Simulation summary

## Zr6GaTe2 (No. 189)
DFT-PBEsol results
remark: doubtful
average DOS within approximately ±0.4 eV of the Fermi level: 0.696 states/eV per atom

## HfZr2TiO8 (No. 121)
DFT-PBEsol results
unit-cell edge length a: 5.016 Å
lattice parameter c: 10.37 Å

## Ta2O5(010) slab (No. 65), 19.7 Å thick film
DFT-PBE results
ionisation energy: 5.61 eV

## MgZnS2 (P-4m2)
WC results
ZnS–MgS mixing energy (F-43m endmembers as reference): 15.62 meV/atom

## CuPt-ordered Ga2PAs(11-20) slab, 5.8 Å thick film
DFT-r2SCAN results
remark: doubtful: it includes the strain energy of another functional's geometry
specific surface energy: 0.84 J/m2

## HfSeTe, substitutional sulfur on the selenium site in a sheet, 1 out of 12
BLYP results
remark: doubtful: it includes the strain energy of another functional's geometry
energy of substitution: -0.37 eV

## ReFe3(0001) slab (No. 194), 8.0 Å thick film
DFT-PBE results
remark: doubtful: it includes the strain energy of another functional's geometry
specific surface energy: 2.98 J/m2

## zircon GdVO4(110) slab, 5.1 Å thick film
DFT-PBE results
ionisation energy: 7.41 eV